SnPd₅P in No. 123 by r²SCAN => net magnetic moment 0.00 μB/atom
MgCs₂Br₄ in No. 139 by r2SCAN+rVV10 => net magnetic moment 0.00 μB/atom
TlAgZn7Be7S16 in Cm by r2SCANh => calculated band gap with spin-orbit coupling 1.62 eV, energy above competing phases 78 meV/atom
In₃IrRh₂ in No. 71 by r²SCAN => density 12.41 g/cm³, cohesive energy 4.60 eV/atom, states at Fermi level 0.308 per eV per atom
WLaCaLiO₆ in No. 4 by r²SCAN => volume 13.8 Å³/atom
PtTa(100) slab in No. 123 by r²SCAN => surface energy 2.85 J/m2
Ba2PdHO2 in Immm by r2SCAN+rVV10 => bulk modulus 88 GPa
Cu₄LaCa(112̄4) slab in No. 191 by r²SCAN => surface energy 0.99 J/m2
TlGeCl₃ in No. 33 by HSE06 => calculated band gap 3.48 eV
ordered Hg₀.₂Cd₀.₈Te in No. 160 by r2SCAN+rVV10 => bulk modulus 43 GPa
La₄Si₄O₁₃ in No. 2 by LDA => volume 12.9 Å³/atom
InHg₃Na₂ in No. 187 by r2SCAN+rVV10 => shear modulus 17 GPa, Young's modulus 44 GPa